Simulation summary

[PBEsol] rhombohedral NaYbS2 in R-3m, rhombohedral, (11-20)-oriented surface, 7.7 Å thick film (remark: 4f levels left out): E_vac − E_VBM = 5.1 eV
[PBE+D3(BJ)] hexagonal TaMoS2Se2 in P-6m2, hexagonal: unit cell dimension a = 3.290 Å, c-axis length = 12.29 Å
[r2SCAN] SiGe5N8 in Pm, neutral N vacancy (site 1 of 8), 28-atom cell: total magnetization of the cell = 1 μ_B, highest spin magnetic moment among all atomic sites = 0.219 μ_B
[PBE] GeSi2N4 in I-42d, B substituting for Ge, 1 in 4: total magnetization of the cell = 1 μ_B, highest spin magnetic moment among all atomic sites = 0.064 μ_B
[PBE] monoclinic ordered Ge0.5Sn0.5O2 in P21/c, monoclinic: V/N = 11 Å3/atom
[LAK] LaLuRh6B4 in P6/mmm: electronic density of states near the Fermi level (within about 0.4 eV) = 0.351 states/eV per atom
[HSE06] tetragonal TiSnO4 in I-4m2, tetragonal, (100)-oriented surface, 7.8 Å thick film: calculated lowest direct bandgap = 4.511 eV
[RPBE] orthorhombic Ta3N5, (010)-oriented surface, 10.2 Å thick film: EA = 4.6 eV
[r2SCAN] α-cristobalite SiO2 (remark: doubtful: it includes the strain energy of another functional's geometry): formation energy from the elements = -3.1 eV atom⁻¹ [measured: formation enthalpy = -909.5 kJ/mol (α-cristobalite, 298 K)]
[r2SCAN+rVV10] monoclinic Ti2BC in P21/m, monoclinic: electronic density of states near the Fermi level (within about 0.2 eV) = 0.393 states/eV per atom
[PBE] monoclinic HfSn3S4Se4 in Pm, monoclinic, 2D form, number of layers: 2 (remark: doubtful): EA = 5.6 eV
[PBE] tetragonal NbCo3 in P4/mmm, tetragonal, point defect Pt_Co (site 1 of 2), -2% equibiaxial strain parallel to (001), Pt doping level 16.7%: electronic density of states near the Fermi level (within about 0.4 eV) = 0.756 states/eV per atom, spin polarization ratio near the Fermi energy = -33.55 %, total magnetization of the cell = 2.333 μ_B, highest spin magnetic moment among all atomic sites = 0.622 μ_B
[LDA] monoclinic TiTaAl4 in P2/m, monoclinic, (100)-oriented surface, 18.1 Å thick film: electronic density of states near the Fermi level (within about 0.2 eV) = 0.440 states/eV per atom
[PBEsol+D3(BJ)] cubic Mg in Fm-3m, cubic, (311)-oriented surface, 6.8 Å thick film (remark: doubtful: it includes the strain energy of another functional's geometry): surface energy = 1.0 J/m² [measured: Mg (P63/mmc): mean surface energy = 0.79 J/m²]
[PBEsol] MnFeB2 in Pmn21, (100) surface, 4.4 Å film: WF = 4.9 eV
[r2SCAN] CoNi6 in C2/m: electronic density of states near the Fermi level (within about 0.2 eV) = 1.018 states/eV per atom, spin polarization ratio near the Fermi energy = -72.22 %, highest spin magnetic moment among all atomic sites = 1.920 μ_B
[PBEsol] monoclinic Mg6CdZnO8 in P2/m, monoclinic: ε_s = 15
[LDA] monoclinic MgZnCdO3 in Cm, monoclinic (remark: doubtful: it includes the strain energy of another functional's geometry): formation energy from the elements = -1.8 eV atom⁻¹
[PBEsol] orthorhombic PtPdGeSi in Pmc21, orthorhombic, (010)-oriented surface, 6.1 Å thick film: average nearest-neighbor distance = 2.420 Å, height difference between the highest and lowest nuclei in the film = 4.795 Å, smallest interatomic separation = 2.361 Å
[PET-OMat-S (machine-learned potential)] orthorhombic CoAgSiGe in Pmc21, orthorhombic: formation energy from the elements = -0.1 eV atom⁻¹
[HSE06@PBE] rhombohedral Ba2PCl in R-3m, rhombohedral, (11-20)-oriented surface, 4.6 Å thick film: calculated band gap = 1.9 eV
[HSEsol] MgSnO3, (0001) film, about 10 Å thick, with Cd for the outermost Mg: calculated lowest direct bandgap = 3.564 eV
[PBE] trigonal Cd2ZnSTe2 in P3m1, trigonal, (11-20)-oriented surface, 4.3 Å thick film: E_vac − E_VBM = 5.5 eV
[LDA] θ-Al2O3 in C2/m, (100) surface, 5.8 Å film: E_vac − E_VBM = 7.4 eV
[PBEsol] alpha-NiS: electronic density of states near the Fermi level (within about 0.4 eV) = 0.702 states/eV per atom
[rev-vdW-DF2] 3R-MoS2 in R3m, rhombohedral, 2D form, number of layers: 3: calculated lowest direct bandgap = 1.618 eV
[PBE] cubic KRb3Cd4Cl12 in Im-3m, cubic (remark: doubtful): m_h* (harmonic average over directions) = 0.720 m_e
[PET-OMat-S (machine-learned potential)] Pb4CdSTe4 in R3m, (11-20) surface, 6.6 Å film: surface energy = 0.3 J/m²
[PBE] cubic Ag3Zn in Pm-3m, cubic: average v_F = 11.85 10⁵ m/s
[PBEsol] trigonal CrHf2CN2 in P3m1, trigonal, neutral point defect V_Hf (next to 3 C and 3 N), 24-atom cell, chemical potentials of the pure elements (remark: doubtful): energy of formation = 5.1 eV
[PBE+D3(BJ)] orthorhombic ordered MnSe0.75Te0.25 in Amm2, orthorhombic, 2D form, number of layers: 2: magnetization M = 0.7 μB/atom
[r2SCAN] SnSi3 in C2/m, (110) surface, 3.9 Å film, hydrogen-capped: distance between the slab's top and bottom atomic planes, not counting H = 3.463 Å, closest contact distance among atoms other than hydrogen = 2.349 Å